Relaxed structures from a DFT study of a free-standing (11-20) film of 7 cation layers cut from hexagonal (P-3m1) La2O3; indexed on a 3.9 × 3.9 × 6.1 Å cell, bare

They can include metastable forms, forms that only their symmetry keeps from distorting, and reference structures, such as a clean host or a free molecule. Many lattices were held, and may come from another functional. Learned potentials proposed many of the starting structures, and made any amorphous part.

A film (14 La and 21 O atoms), relaxed in r2SCAN+rVV10:
35
Lattice="6.0785 0 0 0 6.8025 0 0 0 25.9" pbc="T T F"
O 3.886 2.353 6.984
O 2.196 4.508 7.017
La 1.614 2.326 7.111
La 4.532 4.624 7.175
O 5.972 6.686 7.467
O 6.058 3.448 8.829
La 4.615 1.169 8.912
O 2.155 1.224 8.967
La 1.446 5.679 8.967
O 3.857 5.648 9.05
O 0.022 0.015 11.019
La 1.508 2.257 11.004
O 3.949 2.288 10.975
O 2.106 4.507 11
La 4.549 4.548 11.012
O 2.166 1.156 12.95
La 4.603 1.155 12.95
O 6.053 3.398 12.95
La 1.459 5.675 12.95
O 3.907 5.674 12.95
O 0.023 0.014 14.881
La 1.508 2.257 14.896
O 3.949 2.287 14.925
O 2.107 4.507 14.899
La 4.549 4.547 14.887
O 3.858 5.647 16.849
O 2.156 1.224 16.933
La 1.446 5.678 16.933
La 4.615 1.168 16.988
O 6.058 3.448 17.07
O 5.973 6.685 18.433
La 4.533 4.623 18.725
La 1.615 2.325 18.789
O 3.888 2.352 18.916
O 2.197 4.507 18.883

A film (14 La and 21 O atoms), relaxed in r2SCAN+rVV10:
35
Lattice="6.0785 0 0 0 6.8025 0 0 0 26.1" pbc="T T F"
O 3.882 2.367 7.013
La 1.611 2.34 7.143
O 2.19 4.521 7.051
La 4.528 4.639 7.207
O 5.969 6.702 7.499
La 4.611 1.184 8.943
O 6.043 3.468 8.864
O 2.152 1.243 9
La 1.442 5.696 8.999
O 3.852 5.665 9.081
O 0.028 0.033 11.038
La 1.504 2.263 11.047
O 3.944 2.296 11.012
O 2.105 4.518 11.034
La 4.554 4.557 11.036
O 2.154 1.158 12.987
La 4.597 1.169 12.977
O 6.036 3.401 12.989
La 1.475 5.686 12.969
O 3.932 5.697 12.963
O 2.152 4.525 14.879
La 4.571 4.536 14.909
O 6.074 0.032 15.002
La 1.506 2.272 14.98
O 3.924 2.265 14.973
O 0.1 3.423 16.806
La 1.456 5.61 16.943
O 3.848 5.633 16.88
La 4.571 1.128 16.958
O 2.197 1.212 17.079
O 5.995 6.644 18.44
La 1.113 2.248 18.787
La 4.49 4.694 18.843
O 2.205 4.275 18.876
O 4.923 2.523 19.087

A film (14 La and 21 O atoms), relaxed in r2SCAN+rVV10:
35
Lattice="6.0785 0 0 0 6.8025 0 0 0 26.2" pbc="T T F"
O 4.914 2.536 6.995
O 2.194 4.286 7.205
La 4.48 4.707 7.238
La 1.103 2.26 7.296
O 5.985 6.656 7.639
O 2.186 1.226 9.004
La 4.561 1.141 9.122
La 1.445 5.624 9.138
O 3.837 5.647 9.201
O 0.085 3.438 9.279
O 6.074 0.05 11.067
La 1.495 2.276 11.112
O 3.911 2.271 11.113
O 2.144 4.535 11.205
La 4.568 4.545 11.167
O 2.131 1.163 13.103
La 4.582 1.186 13.103
O 6.007 3.406 13.102
La 1.482 5.699 13.1
O 3.951 5.722 13.101
O 2.144 4.54 14.998
La 4.568 4.549 15.036
O 6.064 0.05 15.14
La 1.495 2.28 15.092
O 3.91 2.275 15.09
O 0.095 3.432 16.923
O 3.838 5.641 17.008
La 4.562 1.138 17.078
La 1.445 5.622 17.068
O 2.188 1.222 17.197
O 5.985 6.657 18.565
La 1.102 2.261 18.903
O 2.191 4.289 19.003
La 4.476 4.709 18.974
O 4.911 2.539 19.205
